Simulation summary

infinite-layer CaCuO2, N_{O}, 1-in-16 replacement by r2SCAN => substitution energy E_sub 4.6 eV
TiAl3-type Pd3V, Au_{Pd} (site 1 of 2), 1-in-24 replacement by HSE06 (remark: doubtful: it includes the strain energy of another functional's geometry) => substitution energy E_sub 0.2 eV
SrCa5Te6 (space group C2/m), Se substituting for Te (site 1 of 2), 1 in 18 by r2SCAN+SOC (remark: doubtful: it includes the strain energy of another functional's geometry) => substitution energy E_sub -0.6 eV
NiRh2Si2Y (space group Imma, no. 74), Pt_{Ni}, 1-in-6 replacement by PBEsol => substitution energy E_sub -0.3 eV
Cd3Hg2S7Zn2 (space group Cm, no. 8), Al_{Hg} (site 1 of 2), 1-in-6 replacement by SevenNet-0 (machine-learned potential) => substitution energy E_sub -2.5 eV
TiAl3-type Pd3Ta, Au_{Pd} (site 2 of 2), 1-in-27 replacement by r2SCAN+SOC (remark: doubtful: it includes the strain energy of another functional's geometry) => substitution energy E_sub 0.4 eV
δ-Pd2Al3 (space group P-3m1), Cu substituting for Pd, 1 in 18 by r2SCAN+rVV10 => substitution energy E_sub 1.4 eV
Zn5SSe2Te2 (space group I-4m2), Al substituting for Zn (next to 4 Te), 1 in 15 by HSE06 (remark: doubtful: it includes the strain energy of another functional's geometry) => substitution energy E_sub 1.7 eV
Fe3CoSi4 (space group R3), Cu substituting for Fe, 1 in 12 by PBEsol => substitution energy E_sub 1.0 eV
foordite (tin niobate), substitutional vanadium impurity at the Nb site, 1-in-8 replacement by OFR2 (remark: doubtful: it includes the strain energy of another functional's geometry) => substitution energy E_sub 1.6 eV
trinickel carbide (Ni3C) (space group R-3c, no. 167), Ta_{Ni}, 1-in-24 replacement by PBEsol => substitution energy E_sub -0.2 eV
LiNbO3-type ZnTiO3 (space group R3c), Ir substituting for Zn, 1 in 8 by r2SCAN => substitution energy E_sub 4.0 eV